First-principles data

Task: estimate the r²SCAN result for N on O's site near the interface of amorphous SiO2 on amorphous InGaZnO4 (0.3 Å into the amorphous SiO2 from interface 1, at a site bonded to 1 In + 1 Si + 1 Zn) (remark: one site in one model; a metastable level in HSE06; includes a wider rearrangement of the stack; not converged with the cell's size; the same calculation in HSE06 missed its lab check).
Answer: Et − Ev (+3/+2), a-InGaZnO₄ 1.13 eV, Et − Ev (+2/+1), a-InGaZnO₄ 0.48 eV and Et − Ev (0/-1), a-InGaZnO₄ 1.33 eV

Task: estimate the rev-vdW-DF2 result for the band of the twist of CH2 bonded to C and Ru (mixed with the rock of CH2 bonded to C and Ru; the higher in wavenumber of 2 such; one mode per cell) at the reacting site after the step Ru(dmbd)(CO)3 → Ru(dmbd)(CO)2* + CO (dmbd = 2,3-dimethylbutadiene) on β-Si₃N₄(0001) (NH₂: 6.0 nm⁻², NH: 6.0 nm⁻²) (1.5 nm² cell) (remark: not checked against measurements; the product may have lower forms).
Answer: surface-normal component of the infrared intensity per cell 0.4 km/mol

Task: estimate the r²SCAN result for MoSi2 (P6222) (C40 structure, in shear on (0001) along [-12-10], other stresses relaxed) (remark: treated as a metal, though r2SCAN gives it a small gap).
Answer: G (small strain) 157 GPa

Q: What does HSE06 ΔSCF on r²SCAN geometries give for a metal with a share of the trapped electrons at an O vacancy holding one H (charge -1; with two electrons trapped on metals) in a-In–Ga–Zn–O with cation ratio In:Ga:Zn = 3:2:1 (remark: not checked against measurements; a learned potential made the glass; most sites may ionize in a larger cell; some sites include a lasting rearrangement of the glass; most sites are probably less stable than at charge +1)?
A: The 1σ scatter in ΔEB(Ga 2p) over 18 sites where the atom is Ga is 0.32 eV and the 1σ scatter in ΔEB(In 3d) over 39 sites where the atom is In is 0.32 eV.

Task: estimate the HSE06 result for Mg on Zn's site next to W on In's site in InGaZnO4 (P2/m) (Ga and Zn ordered in rows, charge +2, spin 1/2, on the In site with 6 O at a mean 2.19 Å, about C1 symmetry, nucleus: Zn with 4 O at 1.96 to 2.06 Å, 3.57 Å from the atom with the most spin) (remark: sensitive to the k-mesh).
Answer: eQV_zz/h (⁶⁷Zn) 10.0 MHz, ηQ 0.18, N↑ − N↓ in the atom's Voronoi cell 0.002 electrons, s-orbital spin population in the atom's PAW sphere 0.001 electrons and spin-up minus spin-down p occupation in the atom's PAW sphere 0.001 electrons

Task: estimate the HSE06 result for F on N's site with added H near the interface of Si3N4 on the polar faces of GaN (3.2 Å into the GaN from interface 1, the Ga face, (0001), of GaN against Si3N4) (remark: one site in one model; its depth differs with its charge; this method missed its lab check).
Answer: thermodynamic charge transition level ε(+3/+1) referenced to the GaN valence band maximum 1.32 eV

Task: estimate the r²SCAN+rVV10 result for charge-compensated Ga-doped tetragonal ZrO₂ (P42/nmc) with Ga on 6.25% of cation sites and vacancies on 1.56% of O sites (clamped to the polar phase's (001) plane at -2% biaxial strain, in its own lowest orientation, one quasi-random Zr30Ga2O63 cell).
Answer: mean atomic charge of O from Bader analysis -1.34 e

Q: What does r²SCAN+rVV10 give for an interstitial Au atom (Auᵢ) in arsenic triselenide (C2/m, No. 12)?
A: The minimum Au–Se interatomic distance in charge state +1 is 2.42 angstrom and the minimum Au–Se interatomic distance in charge state -1 is 2.46 angstrom.

Q: What does r²SCAN+rVV10 give for (Mg, Hf)-codoped w-AlN with Mg on 8.33% and Hf on 8.33% of cation sites ((0001) film at -2% biaxial strain, one quasi-random Al40Mg4Hf4N48 cell, uniform polarization reversal through the layered hexagonal structure)?
A: The volume per cation site (TS) is 19.22 Å^3, the transition-state c/a ratio is 1.479 and the theoretical band gap (at the transition state) is 2.4 eV.

Q: What does r²SCAN+rVV10 give for the reaction O-H* + Si(OMe)4 + MeNH2 → O-Si(OMe)3* + MeOH + MeNH2 (first ligand exchange) on α-cristobalite SiO2(101) with 4.9 single silanols per nm² (1.63 nm² cell)?
A: The zero-point correction to the barrier height measured from the adsorbed reactants is 0.01 eV, the zero-point correction to ETS − E(separated reactants) is 0.09 eV, the zero-point correction to the co-adsorption energy of both molecules before reaction is 0.08 eV and the change in zero-point energy from isolated reactants to isolated products is -0.03 eV.

Q: What does PBEsol give for atomic hydrogen adsorbed on the (111) surface of cobalt (Fm3̄m, No. 225) (unreconstructed, with the B step (close-packed, with a triangular microfacet), on the vicinal (332) surface with terraces 11.3 Å wide, one H per 7.3 Å of step, with H at the step, in an fcc hollow, bonded to 2 Co of the step's edge and 1 Co of the terrace) (remark: converged only to about 0.04 eV)?
A: The work function change relative to the clean surface is 0.05 eV.

Task: estimate the PBE0-D3(BJ)//ωB97X-D3(BJ) result for the gas-phase electron-impact dissociative ionization e + Cr(C₆H₆)(CO)₂ → Cr(C₆H₆)(CO)⁺ + CO + 2e (remark: not checked against measurements; a ground state's spin is unsure).
Answer: thermochemical onset at 0 K 6.79 eV

Q: What does HSE06 on r²SCAN geometries give for an In atom (bonded to 6 O; 3.55 Å from the defect) at interstitial H (charge -1; as a hydroxyl; nearest metals Zn at 2.5 Å, Zn at 2.6 Å, Zn at 2.7 Å, In at 2.9 Å and Zn at 3.2 Å) in amorphous ternary oxide containing indium and zinc in a mole ratio of 1 to 1 (remark: such values missed their lab check, which had only other elements; a learned potential made the glass; it may ionize in a larger cell; metals trap two of the electrons, and in HSE06 such forms are almost never as stable as charge +1)?
A: The ¹¹⁵In quadrupole coupling C_Q (eQV_zz/h) is -145 MHz.

Q: What does rev-vdW-DF2 give for the decomposition of Al(CH₃)₂Cl* to Al(CH₃)₂* + Cl* over Al/Ir-terminated IrAl(110) in the presence of preadsorbed atomic fluorine (9.8 atoms/nm²) (1.02 nm² cell) (remark: this method missed its lab check on clean surfaces' barriers; the layer has a lower arrangement that the search missed; the saddle has no imaginary mode on a rigid slab; the surface itself rearranges; the layer rearranges into a higher form than its reference, and a lower one may exist; the search may have missed a lower arrangement of the layer; may include a further rebuilding of the surface)?
A: The transition-state level on the energy profile, with the gas-phase reactant as zero is -2.47 eV.

Q: What does binary-encounter-Bethe (BEB) theory on G0W0 levels//ωB97X-D3(BJ) give for gaseous SiMe2I2 (name: diiododimethylsilane) (remark: not checked against measurements)?
A: The electron energy at the ionization cross section maximum is 58 eV.

Task: estimate the LAK ΔSCF on r²SCAN geometries result for a Zn atom (with a share of the trapped electrons; neighbours O at 2.00, 2.02 and 2.07 Å; nearest metal In at 2.60 Å; 4.19 Å from the defect) at interstitial H (charge -1; as a hydroxyl; nearest metals Zn at 2.4 Å, In at 2.6 Å, Ga at 2.6 Å, In at 2.7 Å and In at 2.9 Å) in a-In–Ga–Zn–O with cation ratio In:Ga:Zn = 3:1:1 (remark: not checked against measurements; a learned potential made the glass; metals trap two of the electrons, and in HSE06 such forms are almost never as stable as charge +1; includes a lasting rearrangement of the glass; without the cell's charged background, about 0.2 eV higher per unit of positive charge).
Answer: Zn 2p chemical shift in binding energy, referenced to the average of all Zn sites in the defect-free film 0.15 eV

Task: estimate the DD-r²SCAN result for a H–O defect pair (Hᵢ–Oᵢ) in bixbyite indium oxide (net spin 1 μB at charge +2 and 0 μB at charge +1, in a metastable form at charge +2) (remark: the pair isn't bound at some charges; the host also self-traps holes; from an extrapolated curve; such barriers missed their lab check, and real ones can be far lower).
Answer: classical hole capture barrier at charge +1 from the configuration coordinate diagram 0.09 eV and Marcus hole-capture barrier, q = +1 0.10 eV

Task: estimate the transition-state theory on r²SCAN+rVV10 result for the reaction SiHCl2* → SiHCl* + Cl* (decomposition of an adsorbed fragment; the group's Cl moves to a surface Ge atom that is bonded to its site, and its Si atom bonds to a surface Ge atom that is bonded to its site) at neighbouring atoms of two dimers in one row (Ge-SiHCl2 and Ge-H) on otherwise clean Ge(001)-2×1 (2.56 nm² cell) (remark: this method missed its lab check on barriers; a state with two lone dangling bonds may have a lower, spin-polarized form; the reference surface relaxed to a lower form).
Answer: log10(k/s⁻¹) at 300 °C 4.6, log10(k/s⁻¹) at 400 °C 5.8 and log10(k/s⁻¹) at 500 °C 6.6

Q: What does r²SCAN give for AlAs (F-43m) with Mg on 3.12% of the Al sites (6.8×10²⁰ cm⁻³) (periodic array of neutral dopants, at the undoped r2SCAN lattice, no spin-orbit coupling) (remark: not checked against measurements)?
A: The penetration of the Fermi level into the valence band is 0.125 eV and the CBM position above EF is 1.908 eV.

Task: estimate the DD-r²SCAN result for an interstitial N atom (Nᵢ) in zinc-blende gallium arsenide (F4̄3m, No. 216) (in its lowest form at each charge).
Answer: charge-state transition level (−/0) referenced to the VBM 0.94 eV, pressure dependence of the (0/-1) level above EV, d(ET − EV)/dP -3 meV/GPa and d(EC − ET)/dp, 0/-1 level 116 meV/GPa

Task: estimate the HSE06-D3(BJ)//r²SCAN+rVV10 with a CCSD(T) cluster correction result for the etch step (*Si)(*SiH)Si(OH)2 + H2O(g) + NH3(g) → (*SiH)Si(OH)3 + *SiH + NH3(g) (H2O breaking the Si-Si back bond, with NH3 as the proton's relay; once the site has reacted with 1 H2O) on Si(110), with one H on each top Si atom (1.25 nm² cell) (remark: r2SCAN+rVV10 missed its lab check on barriers; the saddle covers only part of the step).
Answer: intrinsic activation barrier (referenced to the adsorbed reactants) 0.63 eV, ΔETS vs. isolated reactants -0.26 eV and transition-state energy relative to the adsorbed products 1.37 eV

Q: What does r²SCAN on HSE06 geometries give for a Li–Sc defect pair (LiGa–ScGa) in wurtzite gallium nitride (P6₃mc, No. 186) (charge 0, spin 1, about Cs symmetry, nucleus: Sc with 4 N at 2.02 to 2.11 Å, part of the defect, 4.61 Å from the atom with the most spin) (remark: not checked against measurements; the sign means little, as η is near 1)?
A: The CQ(⁴⁵Sc) is -10.8 MHz.

Task: estimate the HSE06-D3(BJ)//r²SCAN+rVV10 result for the reaction Ca* + 2 F* + Zn(C2H5)2(g) → Ca vacancy + CaF(C2H5)(g) + ZnF(C2H5)(g) at a top Ca atom (originally bonded to 7 F) on CaF₂(111) facet (1.52 nm² cell) (remark: r2SCAN+rVV10 missed its lab check on which materials etch).
Answer: overall reaction energy per atom removed 8.06 eV

Task: estimate the optB86b-vdW on r²SCAN geometries result for Na diffusion via vacancies in Nb₄N₃ (niobium nitride) (I4/mmm, No. 139) (on Nb's site, paired with a vacancy of Nb) (remark: the same calculation in r2SCAN missed its lab check).
Answer: activation energy of diffusion at a fixed vacancy concentration 3.45 eV